- H2O2 on chlorinated m-HfO2(-111) with 2.3 on-top and 6.9 bridge-bonded Cl per nm², molecular adsorption, coverage 0.76 nm⁻²: r²SCAN+rVV10 (remark: not checked against measurements) adsorption energy, negative when adsorption is favourable -0.45 eV
- MoO2Cl2 adsorbed on bare tetragonal SrTiO3(001), SrO-ended, coverage 0.83 per nm², intact: rev-vdW-DF2//r²SCAN+rVV10 (remark: not checked against measurements; the real surface's reconstruction is left out) adsorption energy, negative when adsorption is favourable -3.51 eV
- N(SiH3)3 (TSA) adsorbed on clean In0.5Ga0.5As(110), molecular adsorption, coverage 0.69 nm⁻²: HSE06-D3//r²SCAN+rVV10 (remark: the same calculation in r2SCAN+rVV10 missed its lab check; the alloy is an ordered stand-in) adsorption energy, negative when adsorption is favourable -1.04 eV
- OH adsorbed on bare 4H-SiC(11-20), molecular adsorption, coverage 0.93 nm⁻²: r²SCAN+rVV10 (remark: this method missed its lab check) adsorption energy, negative when adsorption is favourable -4.43 eV
- Ru(CO)4 adsorbed on the Ru(0001) surface precovered with 5.0 × 10^14 O atoms/cm², surface cell area 1.59 nm²: rev-vdW-DF2 (remark: this method missed its lab check on clean surfaces; a ligand is bound by another atom than usual) surface binding energy of the adsorbate, E_b (negative if bound) -3.49 eV
- adsorbed TaI5 on the Si-terminated (10-12) surface of TaSi2 at a preadsorbed Si coverage of 11.8 atoms nm⁻², surface cell area 1.53 nm²: optB88-vdW//rev-vdW-DF2 (remark: the same calculation in rev-vdW-DF2 missed its lab check on clean surfaces; an adsorbed state may be short-lived) surface binding energy of the adsorbate, E_b (negative if bound) -2.07 eV
- SiHCl3 adsorbed on Si-terminated CoSi2(111) precovered with 1.8 PF3 per nm², 1.12 nm² cell: rev-vdW-DF2 (remark: this method missed its lab check on clean surfaces) surface binding energy of the adsorbate, E_b (negative if bound) -0.48 eV, shift in adsorption energy vs. the clean surface (positive if weaker) -0.09 eV
- Si2Cl6 on Co/Si-terminated CoSi(100) with preadsorbed Cp (1.9 nm⁻²), surface cell area 1.56 nm²: RPBE//rev-vdW-DF2 (remark: the same calculation in rev-vdW-DF2 missed its lab check on clean surfaces) surface binding energy of the adsorbate, E_b (negative if bound) 0.14 eV
- Si2Cl6 adsorbed on Si-terminated PtSi(011) (axes b < a < c) precovered with 3.8 CH2CHCH2 per nm², surface cell area 1.58 nm²: RPBE//rev-vdW-DF2 (remark: the same calculation in rev-vdW-DF2 missed its lab check on clean surfaces) surface binding energy of the adsorbate, E_b (negative if bound) 0.46 eV, shift in adsorption energy vs. the clean surface (positive if weaker) 0.11 eV
- SiH2(NHtBu)2 adsorbed on bare Si0.5Ge0.5(100), with buckled dimers (p(2×2)), molecular adsorption, coverage 0.41 nm⁻²: rev-vdW-DF2//r²SCAN+rVV10 (remark: the same calculation in r2SCAN+rVV10 missed its lab check; one random arrangement of the alloy; at best metastable, as a reacted form is lower in r2SCAN+rVV10) adsorption energy, negative when adsorption is favourable -1.33 eV
- GeH4 adsorbed on bare hexagonal La2O3(0001), molecular adsorption, coverage 0.83 nm⁻²: HSE06-D3//r²SCAN+rVV10 (remark: not checked against measurements) adsorption energy, negative when adsorption is favourable -0.43 eV
- WCl6 adsorbed on the Si-terminated (112) surface of tetragonal WSi2 precovered with Si at 14.5 nm⁻², surface cell area 1.24 nm²: r²SCAN+rVV10//rev-vdW-DF2 (remark: the same calculation in rev-vdW-DF2 missed its lab check on clean surfaces; the layer rearranges into a lower form than its reference; an adsorbed state may be short-lived; the search may have missed a lower arrangement of the layer) surface binding energy of the adsorbate, E_b (negative if bound) -2.74 eV, shift in adsorption energy vs. the clean surface (positive if weaker) 0.09 eV
- SiH3N(CH3)2* on Mo3Si(110) (Si-terminated) with 14.8 F per nm² pre-adsorbed, surface cell area 1.35 nm²: r²SCAN+rVV10//rev-vdW-DF2 (remark: the same calculation in rev-vdW-DF2 missed its lab check on clean surfaces; the surface itself rearranges; the layer rearranges into a lower form than its reference; an adsorbed state may be short-lived; it may split as it lands; may include a further rebuilding of the surface) surface binding energy of the adsorbate, E_b (negative if bound) -0.67 eV
- CO-precovered (7.8 nm⁻²), Si-terminated NiSi2(111) with adsorbed Si2H6, surface cell area 1.15 nm²: rev-vdW-DF2 (remark: this method missed its lab check on clean surfaces; the surface itself rearranges; the layer rearranges into a lower form than its reference; the layer has a lower arrangement that the search missed; the layer is metastable) surface binding energy of the adsorbate, E_b (negative if bound) -0.49 eV, shift in adsorption energy vs. the clean surface (positive if weaker) -0.13 eV
- WCl5 adsorbed at the a-Al2O3 surface with an F density of 7.2 per nm², molecular adsorption, coverage 0.90 nm⁻²: rev-vdW-DF2//r²SCAN+rVV10 (remark: not checked against measurements; partly dissociated, with a bond stretched by over 18%; one small patch, and a learned potential made the glass; the surface is metastable, as it has a lower form; a bond of the surface opens) adsorption energy, negative when adsorption is favourable -1.81 eV
- Ni(CH2CHCH2)2 adsorbed on Ni/Si-terminated NiSi(111) precovered with 2.6 Si per nm², 1.16 nm² cell: optB88-vdW//rev-vdW-DF2 (remark: the same calculation in rev-vdW-DF2 missed its lab check on clean surfaces) surface binding energy of the adsorbate, E_b (negative if bound) -1.82 eV, shift in adsorption energy vs. the clean surface (positive if weaker) 1.43 eV
- TiCl4 adsorbed on Al-terminated Al3Ti(110) precovered with 10.0 Cl per nm², 1.4 nm² cell: RPBE//rev-vdW-DF2 (remark: the same calculation in rev-vdW-DF2 missed its lab check on clean surfaces; the surface itself rearranges; an adsorbed state may be short-lived; the layer has a lower arrangement that the search missed; may include a further rebuilding of the surface) surface binding energy of the adsorbate, E_b (negative if bound) 0.23 eV
- MeOH adsorbed on bare β-Si3N4(10-10), molecular adsorption, coverage 0.76 nm⁻²: HSE06-D3//r²SCAN+rVV10 (remark: not checked against measurements) adsorption energy, negative when adsorption is favourable -1.89 eV
- MoCl5 adsorbed on a free monolayer of MoS2, with one top S in 16 missing, coverage 0.72 per nm², intact: HSE06-D3//r²SCAN+rVV10 (remark: not checked against measurements; the gap nearly closes, so it's sensitive to the cell and method; at best metastable, as a reacted form is lower in r2SCAN+rVV10) adsorption energy, negative when adsorption is favourable -0.96 eV
- H2O2 on Co(0001): rev-vdW-DF2 (remark: this method missed its lab check; some starts fell apart, so it may be short-lived) surface binding energy of the adsorbate, E_b (negative if bound) -0.57 eV, ΔE_form (ref. H2O(g) and H2(g)) 2.87 eV
- SiMe3(NMe2) adsorbed on bare WC(0001), ending in W, molecular adsorption, coverage 1.14 nm⁻²: vdW-DF2 (remark: the same calculation in r2SCAN+rVV10 missed its lab check; at best metastable, as a reacted form is lower in r2SCAN+rVV10) adsorption energy, negative when adsorption is favourable -0.64 eV
- SiHCl3 on Si-terminated ZrSi2(021) (cell axes c < a < b): r²SCAN+rVV10//rev-vdW-DF2 (remark: the same calculation in rev-vdW-DF2 missed its lab check) surface binding energy of the adsorbate, E_b (negative if bound) -0.39 eV, energy of formation from HCl(g), SiH4(g) and H2(g) -2.93 eV
- Cl2 adsorbed on GaN(0001), with NH2 on three in four of the top Ga atoms and NH3 on the rest, coverage 0.95 per nm², intact: ωB97M-V//r²SCAN+rVV10 (remark: not checked against measurements; the slab has an unscreened polarization field) adsorption energy, negative when adsorption is favourable -0.10 eV
- N2 adsorbate on the CoAl(110) slab with mixed Al–Co termination and a pre-existing adlayer of 5.5 Al(CH3) units per nm², surface cell area 0.91 nm²: r²SCAN+rVV10//rev-vdW-DF2 (remark: the same calculation in rev-vdW-DF2 missed its lab check on clean surfaces; the slab's lower magnetic state isn't used) surface binding energy of the adsorbate, E_b (negative if bound) -1.08 eV, shift in adsorption energy vs. the clean surface (positive if weaker) -0.02 eV